Relaxed structures from a DFT study of these cases:
- the reaction Ca(Me2amd)* + F* + H(Me2amd)(g) → Ca(Me2amd)2* + HF(g) (Me2amd = N,N'-dimethylacetamidinate) at a top Ca atom (originally bonded to 7 F) on CaF2(111)
- the reaction Ca(Me2amd)2* → Ca vacancy + Ca(Me2amd)2(g) (Me2amd = N,N'-dimethylacetamidinate) at a top Ca atom (originally bonded to 7 F) on CaF2(111)
- the reaction Ca* + 2 F* → Ca vacancy + CaF2(g) at a top Ca atom (originally bonded to 7 F) on CaF2(111)
- the reaction Ca* + 2 F* + 2 H(Me2amd)(g) → Ca vacancy + Ca(Me2amd)2(g) + 2 HF(g) (Me2amd = N,N'-dimethylacetamidinate) at a top Ca atom (originally bonded to 7 F) on CaF2(111)
- the etch reaction CaF2(s) + 2 H(Me2amd)(g) → Ca(Me2amd)2(g) + 2 HF(g) (Me2amd = N,N'-dimethylacetamidinate) of bulk CaF2 (Fm-3m)
- a top Ca atom (originally bonded to 7 F) carrying 1 Me2amd (the surface has 1 F fewer; Me2amd = N,N'-dimethylacetamidinate) on CaF2(111)
- a top Ca atom (originally bonded to 7 F) carrying 2 Me2amd (the surface has 2 F fewer; Me2amd = N,N'-dimethylacetamidinate) on CaF2(111)

They can include metastable forms and reference structures, such as a clean host or a free molecule. Learned potentials proposed many of the starting structures, and made any amorphous part.

A slab (C8Ca36F70H18N4), relaxed in r2SCAN+rVV10 with the first 24 atoms held:
136
Lattice="13.2681 0 0 6.634 11.4905 0 0 0 27.5" pbc="T T F"
F -0.001 0 6.001
F 6.634 0 6
F 3.317 1.915 6
F 9.951 1.915 6.001
F 6.633 3.83 6
F 13.267 3.83 6.002
F 3.317 5.744 6
F 9.951 5.745 6
F 6.634 7.66 6.001
F 13.268 7.66 6.001
F 9.951 9.575 6.001
F 16.585 9.576 6.001
Ca 2.211 -0.001 6.802
Ca 8.845 0 6.802
Ca 5.528 1.914 6.802
Ca 12.162 1.915 6.802
Ca 2.211 3.83 6.802
Ca 8.845 3.83 6.802
Ca 5.528 5.745 6.802
Ca 12.162 5.745 6.802
Ca 8.845 7.66 6.802
Ca 15.479 7.66 6.802
Ca 5.528 9.575 6.802
Ca 12.162 9.575 6.802
F 11.051 0.002 7.592
F 1.113 1.904 7.602
F 7.742 1.92 7.581
F 4.425 3.835 7.581
F 11.063 3.827 7.582
F 7.742 5.748 7.577
F 14.378 5.741 7.59
F 11.062 7.657 7.602
F 17.685 7.664 7.581
F 7.734 9.578 7.604
F 14.36 9.577 7.601
F 11.053 11.484 7.61
F 5.523 1.907 9.124
F 12.185 1.907 9.13
F 2.216 3.809 9.136
F 8.862 3.84 9.121
F 12.176 5.729 9.14
F 5.529 5.765 9.12
F 8.852 7.67 9.134
F 15.46 7.677 9.129
F 18.777 9.58 9.142
F 15.458 11.485 9.137
F 12.146 9.581 9.152
F 8.858 11.48 9.152
Ca 7.741 1.923 9.9
Ca 4.429 3.837 9.897
Ca 11.08 3.817 9.901
Ca 14.373 5.741 9.918
Ca 7.747 5.756 9.887
Ca 11.06 7.671 9.943
Ca 17.668 7.675 9.899
Ca 7.749 9.586 9.949
Ca 14.328 9.581 9.948
Ca 17.692 11.489 9.925
Ca 1.129 1.878 9.95
Ca 11.043 11.471 9.973
F 6.598 0.035 10.737
F 3.362 1.906 10.734
F 9.967 1.911 10.669
F 6.639 3.839 10.654
F 13.316 3.773 10.736
F 9.975 5.749 10.692
F 16.574 5.758 10.665
F 6.628 7.681 10.691
F 13.263 7.652 10.722
F 16.507 9.59 10.735
F 6.634 11.483 10.731
F 9.948 9.563 10.771
F 11.073 0.004 12.238
F 7.802 1.994 12.21
F 11.083 3.805 12.207
F 4.458 3.93 12.207
F 7.744 5.745 12.179
F 14.373 5.754 12.231
F 17.656 7.672 12.204
F 11.088 7.677 12.299
F 7.746 9.611 12.301
F 1.2 1.767 12.354
F 14.18 9.582 12.357
F 10.994 11.392 12.464
Ca 9.987 1.932 13.004
Ca 13.313 3.772 13.04
Ca 6.678 3.907 12.988
Ca 9.975 5.703 12.99
Ca 16.588 5.791 13.002
Ca 6.596 7.658 12.985
Ca 16.509 9.59 13.03
Ca 6.676 0.156 13.073
Ca 3.412 2.05 13.065
Ca 13.257 7.577 13.113
Ca 19.86 11.444 13.146
Ca 9.91 9.473 13.23
F 5.616 2.074 13.744
F 8.772 7.544 13.741
F 8.913 0.054 13.766
F 8.879 3.859 13.836
F 15.492 3.931 13.776
F 12.188 5.629 13.797
F 5.538 5.791 13.83
F 15.472 7.664 13.85
F 18.67 9.542 13.791
F 12.165 1.913 13.851
N 11.772 8.738 14.976
N 8.396 10.68 14.961
H 10.373 7.189 15.141
H 7.012 9.119 15.125
N 2.913 1.175 15.194
N 12.927 10.723 15.22
H 3.754 3.057 15.525
H 7.108 1.121 15.573
C 2.488 0.049 15.713
C 11.172 7.633 15.731
C 7.79 9.583 15.725
C 12.495 9.595 15.735
H 11.871 6.827 15.988
H 8.493 8.793 16.017
C 7.001 0.161 16.086
C 3.618 2.11 16.056
H 4.617 1.764 16.345
H 14.648 11.321 16.346
H 7.286 9.93 16.635
H 10.695 7.965 16.662
H 6.463 0.373 17.019
H 3.058 2.352 16.968
C 12.814 9.246 17.175
C 9.447 11.202 17.154
H 12.91 8.172 17.316
H 9.512 10.127 17.311
H 3.756 0.164 17.452
H 13.737 9.72 17.498
H 2.039 0.092 17.827
H 12.018 9.59 17.843

A slab (C8Ca36F70H18N4), relaxed in r2SCAN+rVV10 with the first 24 atoms held:
136
Lattice="13.2681 0 0 6.634 11.4905 0 0 0 27.5" pbc="T T F"
F -0.001 0 6.001
F 6.634 0 6
F 3.317 1.915 6
F 9.951 1.915 6.001
F 6.633 3.83 6
F 13.267 3.83 6.002
F 3.317 5.744 6
F 9.951 5.745 6
F 6.634 7.66 6.001
F 13.268 7.66 6.001
F 9.951 9.575 6.001
F 16.585 9.576 6.001
Ca 2.211 -0.001 6.802
Ca 8.845 0 6.802
Ca 5.528 1.914 6.802
Ca 12.162 1.915 6.802
Ca 2.211 3.83 6.802
Ca 8.845 3.83 6.802
Ca 5.528 5.745 6.802
Ca 12.162 5.745 6.802
Ca 8.845 7.66 6.802
Ca 15.479 7.66 6.802
Ca 5.528 9.575 6.802
Ca 12.162 9.575 6.802
F 11.051 0.001 7.573
F 1.114 1.903 7.6
F 7.739 1.923 7.581
F 4.426 3.835 7.594
F 11.057 3.832 7.575
F 14.378 5.731 7.594
F 7.739 5.756 7.583
F 11.061 7.659 7.607
F 17.683 7.659 7.58
F 7.738 9.585 7.608
F 14.362 9.571 7.598
F 11.062 11.483 7.611
F 5.517 1.908 9.133
F 12.177 1.919 9.119
F 2.223 3.788 9.144
F 8.847 3.861 9.122
F 12.174 5.734 9.139
F 5.532 5.768 9.134
F 8.848 7.686 9.138
F 15.46 7.653 9.129
F 18.778 9.568 9.131
F 15.456 11.484 9.123
F 12.152 9.574 9.156
F 8.878 11.486 9.153
Ca 1.133 1.878 9.948
Ca 7.735 1.935 9.892
Ca 4.424 3.82 9.925
Ca 11.07 3.836 9.89
Ca 14.377 5.724 9.923
Ca 7.74 5.775 9.905
Ca 17.673 7.661 9.906
Ca 14.337 9.565 9.937
Ca 17.675 11.488 9.881
Ca 11.057 7.679 9.954
Ca 7.76 9.598 9.957
Ca 11.065 11.468 9.978
F 9.952 1.934 10.633
F 6.633 0.03 10.722
F 13.306 3.768 10.731
F 6.627 3.857 10.674
F 3.308 5.724 10.68
F 9.958 5.783 10.698
F 13.263 7.623 10.729
F 6.642 7.721 10.731
F 16.517 9.563 10.703
F 19.888 11.485 10.661
F 3.365 1.868 10.797
F 9.953 9.577 10.788
F 11.014 0.005 12.154
F 7.775 2.009 12.199
F 11.052 3.87 12.176
F 7.737 5.771 12.211
F 17.642 7.619 12.198
F 4.425 3.852 12.253
F 14.395 5.699 12.254
F 11.078 7.707 12.328
F 14.213 9.557 12.309
F 1.19 1.769 12.351
F 7.798 9.707 12.374
F 11.107 11.365 12.456
Ca 9.964 1.98 12.949
Ca 13.299 3.774 13.035
Ca 6.656 3.903 13.005
Ca 3.324 5.734 13.028
Ca 9.958 5.741 13.008
Ca 6.586 7.69 13.03
Ca 16.499 9.553 13.003
Ca 19.721 11.478 13.027
Ca 6.758 0.129 13.066
Ca 3.381 1.925 13.146
Ca 13.28 7.564 13.104
Ca 9.941 9.531 13.259
F 8.974 0.073 13.678
F 12.08 1.986 13.748
F 18.643 9.499 13.733
F 5.617 2.036 13.792
F 8.862 3.875 13.829
F 12.181 5.639 13.805
F 5.531 5.777 13.84
F 8.749 7.623 13.807
F 15.481 7.624 13.845
F 2.235 3.813 13.866
N 2.74 0.062 14.934
H 4.831 0.092 14.93
N 11.971 8.746 14.951
H 10.373 7.398 15.105
N 13.436 10.512 15.202
N 7.101 11.431 15.266
H 18.308 11.315 15.515
C 4.013 0.256 15.619
H 7.722 0.842 15.644
C 11.211 7.743 15.706
C 12.849 9.449 15.702
C 1.665 0.088 15.763
H 4.149 1.268 16.034
H 11.789 6.855 15.989
C 14.199 11.355 16.108
C 19.205 11.439 16.128
H 15.199 10.964 16.337
H 10.819 11.042 16.443
H 10.766 8.156 16.621
H 12.444 0.89 16.678
H 19.199 10.614 16.852
H 7.046 0.046 17.056
C 13.143 9.021 17.125
H 13.073 7.942 17.243
C 1.877 0.273 17.25
H 14.136 9.339 17.432
H 2.469 1.167 17.451
H 9.073 10.922 17.663
H 0.94 0.351 17.791
H 12.425 9.468 17.821

A slab (C8Ca36F70H18N4), relaxed in r2SCAN+rVV10 with the first 24 atoms held:
136
Lattice="13.2681 0 0 6.634 11.4905 0 0 0 27.5" pbc="T T F"
F -0.001 0 6.001
F 6.634 0 6
F 3.317 1.915 6
F 9.951 1.915 6.001
F 6.633 3.83 6
F 13.267 3.83 6.002
F 3.317 5.744 6
F 9.951 5.745 6
F 6.634 7.66 6.001
F 13.268 7.66 6.001
F 9.951 9.575 6.001
F 16.585 9.576 6.001
Ca 2.211 -0.001 6.802
Ca 8.845 0 6.802
Ca 5.528 1.914 6.802
Ca 12.162 1.915 6.802
Ca 2.211 3.83 6.802
Ca 8.845 3.83 6.802
Ca 5.528 5.745 6.802
Ca 12.162 5.745 6.802
Ca 8.845 7.66 6.802
Ca 15.479 7.66 6.802
Ca 5.528 9.575 6.802
Ca 12.162 9.575 6.802
F 1.111 1.911 7.58
F 7.746 1.921 7.579
F 4.423 3.834 7.575
F 11.063 3.825 7.585
F 14.373 5.741 7.591
F 7.742 5.753 7.595
F 11.048 7.665 7.61
F 17.677 7.663 7.594
F 7.737 9.567 7.61
F 14.362 9.576 7.601
F 11.065 11.488 7.603
F 17.694 11.486 7.582
F 5.536 1.929 9.125
F 12.183 1.889 9.129
F 2.219 3.817 9.13
F 8.856 3.852 9.128
F 5.527 5.76 9.124
F 12.149 5.764 9.131
F 15.439 7.674 9.144
F 18.786 9.567 9.145
F 8.861 11.473 9.132
F 15.483 11.48 9.122
F 8.85 7.661 9.157
F 12.153 9.562 9.152
Ca 1.122 1.893 9.904
Ca 7.755 1.929 9.89
Ca 4.423 3.84 9.89
Ca 11.07 3.828 9.899
Ca 7.742 5.77 9.928
Ca 14.356 5.751 9.915
Ca 17.674 7.668 9.925
Ca 11.074 11.473 9.946
Ca 17.697 11.471 9.908
Ca 11.032 7.673 9.973
Ca 7.761 9.552 9.964
Ca 14.336 9.577 9.952
F 6.659 0.033 10.679
F 3.354 1.878 10.708
F 9.973 1.901 10.657
F 13.273 3.831 10.662
F 6.644 3.872 10.684
F 9.97 5.741 10.744
F 16.566 5.763 10.671
F 6.606 7.658 10.731
F 16.516 9.578 10.74
F 6.677 11.44 10.725
F 13.204 7.649 10.781
F 9.965 9.596 10.767
F 14.375 1.936 12.188
F 7.788 1.995 12.195
F 11.084 3.79 12.209
F 4.402 3.87 12.176
F 14.373 5.725 12.238
F 17.74 11.465 12.203
F 7.785 5.812 12.283
F 17.642 7.676 12.25
F 10.9 7.683 12.431
F 7.804 9.447 12.351
F 14.207 9.584 12.356
F 11.18 11.423 12.354
Ca 6.733 0.173 13.045
Ca 10.023 1.892 12.98
Ca 3.35 1.964 13.005
Ca 13.298 3.779 12.995
Ca 6.632 3.892 12.981
Ca 16.552 5.745 13.005
Ca 6.657 11.451 13.04
Ca 9.964 5.644 13.071
Ca 13.25 7.59 13.126
Ca 6.547 7.654 13.119
Ca 16.541 9.577 13.051
Ca 9.976 9.672 13.23
F 2.207 0.147 13.707
F 8.957 0.049 13.757
F 12.202 1.88 13.827
F 5.535 2.075 13.762
F 8.905 3.75 13.777
F 2.223 3.825 13.829
F 12.181 5.619 13.766
F 5.441 5.727 13.775
F 15.459 7.642 13.852
F 18.735 9.587 13.854
N 12.007 8.819 14.944
N 8.119 7.006 14.99
H 7.814 4.938 15.086
H 10.687 7.198 15.069
N 12.978 10.886 15.225
N 8.848 9.173 15.283
H 7.096 1.312 15.537
C 7.665 5.815 15.711
C 11.451 7.679 15.676
C 12.631 9.724 15.727
C 8.267 8.099 15.769
H 9.889 10.922 15.756
H 12.191 6.909 15.937
H 6.606 5.837 15.997
C 6.976 0.377 16.089
C 9.143 10.261 16.201
H 7.977 0.08 16.43
H 8.271 10.89 16.432
H 8.251 5.623 16.619
H 10.939 7.973 16.598
H 6.373 0.62 16.973
C 7.774 8.085 17.202
C 12.915 9.408 17.181
H 9.56 9.912 17.154
H 6.906 7.441 17.323
H 13.095 8.347 17.337
H 7.511 9.086 17.536
H 13.777 9.963 17.542
H 12.062 9.688 17.807
H 8.551 7.707 17.875

A slab (C8Ca36F70H18N4), relaxed in r2SCAN+rVV10 with the first 24 atoms held:
136
Lattice="13.2681 0 0 6.634 11.4905 0 0 0 27.5" pbc="T T F"
F -0.001 0 6.001
F 6.634 0 6
F 3.317 1.915 6
F 9.951 1.915 6.001
F 6.633 3.83 6
F 13.267 3.83 6.002
F 3.317 5.744 6
F 9.951 5.745 6
F 6.634 7.66 6.001
F 13.268 7.66 6.001
F 9.951 9.575 6.001
F 16.585 9.576 6.001
Ca 2.211 -0.001 6.802
Ca 8.845 0 6.802
Ca 5.528 1.914 6.802
Ca 12.162 1.915 6.802
Ca 2.211 3.83 6.802
Ca 8.845 3.83 6.802
Ca 5.528 5.745 6.802
Ca 12.162 5.745 6.802
Ca 8.845 7.66 6.802
Ca 15.479 7.66 6.802
Ca 5.528 9.575 6.802
Ca 12.162 9.575 6.802
F 1.111 1.911 7.58
F 7.746 1.921 7.579
F 4.423 3.834 7.575
F 11.063 3.825 7.585
F 14.373 5.741 7.591
F 7.742 5.753 7.595
F 11.048 7.664 7.61
F 17.677 7.663 7.594
F 7.737 9.567 7.61
F 14.362 9.577 7.6
F 11.065 11.488 7.603
F 17.694 11.486 7.582
F 5.537 1.928 9.125
F 12.183 1.889 9.129
F 2.219 3.817 9.13
F 8.856 3.852 9.128
F 5.527 5.76 9.124
F 12.15 5.764 9.131
F 15.44 7.674 9.144
F 18.786 9.567 9.145
F 8.86 11.474 9.132
F 15.483 11.48 9.122
F 8.85 7.661 9.157
F 12.154 9.562 9.152
Ca 1.121 1.893 9.904
Ca 7.755 1.929 9.89
Ca 4.423 3.84 9.89
Ca 11.07 3.829 9.899
Ca 7.742 5.771 9.928
Ca 14.356 5.751 9.915
Ca 17.674 7.668 9.924
Ca 11.074 11.472 9.946
Ca 17.697 11.471 9.907
Ca 11.032 7.673 9.974
Ca 7.761 9.552 9.965
Ca 14.336 9.577 9.952
F 6.659 0.033 10.68
F 3.354 1.878 10.708
F 9.973 1.901 10.658
F 13.273 3.831 10.662
F 6.644 3.871 10.684
F 9.97 5.741 10.743
F 16.566 5.762 10.671
F 6.606 7.658 10.731
F 16.516 9.578 10.74
F 6.677 11.44 10.725
F 13.204 7.65 10.781
F 9.965 9.596 10.765
F 14.375 1.936 12.188
F 7.788 1.994 12.195
F 11.085 3.79 12.208
F 4.402 3.87 12.175
F 14.373 5.725 12.238
F 17.739 11.466 12.204
F 7.785 5.812 12.282
F 17.643 7.676 12.25
F 10.9 7.684 12.43
F 7.804 9.447 12.351
F 14.208 9.583 12.355
F 11.179 11.423 12.353
Ca 6.733 0.172 13.045
Ca 10.023 1.892 12.979
Ca 3.35 1.963 13.005
Ca 13.298 3.779 12.996
Ca 6.631 3.892 12.981
Ca 16.553 5.744 13.004
Ca 6.656 11.451 13.039
Ca 9.964 5.645 13.072
Ca 13.25 7.589 13.123
Ca 6.547 7.654 13.12
Ca 16.542 9.577 13.05
Ca 9.976 9.672 13.234
F 2.206 0.146 13.708
F 8.956 0.047 13.759
F 12.202 1.88 13.827
F 5.535 2.076 13.762
F 2.223 3.824 13.83
F 8.905 3.75 13.778
F 12.18 5.62 13.766
F 5.441 5.727 13.775
F 15.459 7.643 13.851
F 18.735 9.587 13.855
N 12.004 8.817 14.947
N 8.118 7.007 14.992
H 7.818 4.937 15.09
H 10.679 7.2 15.074
N 12.972 10.886 15.226
N 8.845 9.175 15.285
H 7.087 1.314 15.539
C 7.665 5.814 15.714
C 11.447 7.678 15.679
C 12.626 9.724 15.729
C 8.263 8.1 15.77
H 9.878 10.928 15.758
H 12.185 6.905 15.937
H 6.605 5.835 15.996
C 6.97 0.377 16.09
C 9.134 10.263 16.203
H 7.972 0.082 16.427
H 8.26 10.889 16.433
H 8.249 5.627 16.623
H 10.938 7.973 16.603
H 6.368 0.616 16.976
C 7.767 8.087 17.202
C 12.91 9.411 17.184
H 9.553 9.917 17.156
H 6.904 7.439 17.324
H 13.082 8.348 17.343
H 7.497 9.087 17.532
H 13.779 9.959 17.54
H 12.062 9.702 17.81
H 8.546 7.718 17.877
